Task: estimate the r2SCAN result for barium bismuth zinc oxide (Ba4Bi3ZnO12) (Im-3m).
Answer: colour CIELAB (L*) 49, colour CIELAB (a*) -5, colour CIELAB (b*) 3 and colour CIELAB (C*) 6

Q: What does r2SCAN give for intermetallic Pt3InGa2 (P21/m)?
A: The colour CIELAB (L*) is 78, the colour CIELAB (a*) is 0.00, the colour CIELAB (b*) is 4 and the colour CIELAB (C*) is 4.

Task: estimate the r2SCAN result for Ba6RhPdIn (P312).
Answer: colour CIELAB (L*) 72, colour CIELAB (a*) 2, colour CIELAB (b*) 7 and colour CIELAB (C*) 7

Task: estimate the r2SCAN result for calcium indium nitride (Ca3InN) (Pm-3m).
Answer: colour CIELAB (L*) 58, colour CIELAB (a*) 8, colour CIELAB (b*) 18 and colour CIELAB (C*) 20

Q: What does r2SCAN give for intermetallic Sr3Pt2Sn3 (Cmcm)?
A: The colour CIELAB (L*) is 72, the colour CIELAB (a*) is 3, the colour CIELAB (b*) is -1 and the colour CIELAB (C*) is 3.

Q: What does r2SCAN give for intermetallic ScRu2RhGa4 (R-3m)?
A: The colour CIELAB (L*) is 77, the colour CIELAB (a*) is -2, the colour CIELAB (b*) is -1 and the colour CIELAB (C*) is 2.

Task: estimate the r²SCAN+rVV10 result for silver palladium telluride (AgPd4Te8) (F-43m).
Answer: colour CIELAB (L*) 77, colour CIELAB (a*) -2, colour CIELAB (b*) 0.00 and colour CIELAB (C*) 2

Task: estimate the r2SCAN result for intermetallic Y3PdAg2 (P4/mmm).
Answer: colour CIELAB (L*) 71, colour CIELAB (a*) 4, colour CIELAB (b*) 12 and colour CIELAB (C*) 13

Q: What does r2SCAN give for intermetallic Y2Pt2Al (Immm)?
A: The colour CIELAB (L*) is 79, the colour CIELAB (a*) is 0.00, the colour CIELAB (b*) is 16 and the colour CIELAB (C*) is 16.

Q: What does r2SCAN give for intermetallic Ti2Co2Pt (P4/mbm)?
A: The colour CIELAB (L*) is 78, the colour CIELAB (a*) is 1, the colour CIELAB (b*) is -3 and the colour CIELAB (C*) is 3.

Q: What does r2SCAN give for ytterbium cobalt germanide (YbCoGe2) (Cmcm)?
A: The colour CIELAB (L*) is 70, the colour CIELAB (a*) is 8, the colour CIELAB (b*) is 5 and the colour CIELAB (C*) is 9.

Task: estimate the r2SCAN result for Ca2MgAu3Ge4 (P-4m2).
Answer: colour CIELAB (L*) 74, colour CIELAB (a*) 2, colour CIELAB (b*) 3 and colour CIELAB (C*) 4

Q: What does r2SCAN give for intermetallic Ca2GaSn4 (I4/mmm)?
A: The colour CIELAB (L*) is 90, the colour CIELAB (a*) is 0.00, the colour CIELAB (b*) is 4 and the colour CIELAB (C*) is 4.

Task: estimate the r2SCAN result for terbium rhenium carbide (Tb2ReC2) (Pnma).
Answer: colour CIELAB (L*) 71, colour CIELAB (a*) 2, colour CIELAB (b*) -1 and colour CIELAB (C*) 2

Task: estimate the r2SCAN result for intermetallic Sc3NiIr2Al3 (P-62m).
Answer: colour CIELAB (L*) 78, colour CIELAB (a*) 1, colour CIELAB (b*) -4 and colour CIELAB (C*) 4

Task: estimate the r2SCAN result for intermetallic VGaAl (Cmmm).
Answer: colour CIELAB (L*) 76, colour CIELAB (a*) 2, colour CIELAB (b*) -2 and colour CIELAB (C*) 3